r2SCAN+U predicts that Ni₂Pt₃O₈ (C2/m) has an avg. Bader vol. (Ni) of 10.1 Å³, an avg. Bader vol. (Pt) of 12.5 Å³ and an avg. Bader vol. (O) of 11.1 Å³.
r2SCAN+rVV10 predicts that Sr₂La₄Sb₃N₂ (I4/mmm) has an avg. Bader vol. (Sr) of 21.6 Å³, an avg. Bader vol. (La) of 22.9 Å³, an avg. Bader vol. (Sb) of 51.0 Å³ and an avg. Bader vol. (N) of 18.6 Å³.
r²SCAN gives Ag₂GaBO₄ (I-4) an avg. Bader vol. (Ag) of 17.0 Å³, an avg. Bader vol. (Ga) of 8.1 Å³, an avg. Bader vol. (B) of 1.2 Å³ and an avg. Bader vol. (O) of 11.7 Å³.
r²SCAN predicts that Eu₂F₅ (C2/c) has an avg. Bader vol. (Eu) of 15.7 Å³ and an avg. Bader vol. (F) of 14.0 Å³.
r²SCAN predicts that Ni₂FeTe₂ (P2₁/m) has an avg. Bader vol. (Ni) of 12.7 Å³, an avg. Bader vol. (Fe) of 11.3 Å³ and an avg. Bader vol. (Te) of 27.0 Å³.
r2SCAN+U predicts that YbTi(PO₄)₂ (C2/m) has an avg. Bader vol. (Yb) of 13.5 Å³, an avg. Bader vol. (Ti) of 7.6 Å³, an avg. Bader vol. (P) of 2.8 Å³ and an avg. Bader vol. (O) of 14.8 Å³.
r²SCAN gives Y₃Mg₂Pd₄ (C2/m) an avg. Bader vol. (Y) of 17.0 Å³, an avg. Bader vol. (Mg) of 7.3 Å³ and an avg. Bader vol. (Pd) of 31.4 Å³.
r²SCAN gives TaNbW (Fmm2) an avg. Bader vol. (Ta) of 17.0 Å³, an avg. Bader vol. (Nb) of 16.1 Å³ and an avg. Bader vol. (W) of 18.5 Å³.
r2SCAN+rVV10 predicts that Ba₃La₂YTe₆ (C2/m) has an avg. Bader vol. (Ba) of 29.3 Å³, an avg. Bader vol. (La) of 25.1 Å³, an avg. Bader vol. (Y) of 17.9 Å³ and an avg. Bader vol. (Te) of 47.4 Å³.
r2SCAN+rVV10 predicts that C₁₇H₁₂I₂N₂O₂ (C2) has an avg. Bader vol. (C) of 9.8 Å³, an avg. Bader vol. (H) of 6.0 Å³, an avg. Bader vol. (O) of 18.5 Å³, an avg. Bader vol. (N) of 11.1 Å³ and an avg. Bader vol. (I) of 44.4 Å³.
r²SCAN gives Nb₂WGa₂ (P4/mbm) an avg. Bader vol. (Nb) of 14.8 Å³, an avg. Bader vol. (W) of 20.0 Å³ and an avg. Bader vol. (Ga) of 15.4 Å³.
r²SCAN gives LaNiPt₂ (R-3m) an avg. Bader vol. (La) of 19.6 Å³, an avg. Bader vol. (Ni) of 12.6 Å³ and an avg. Bader vol. (Pt) of 19.9 Å³.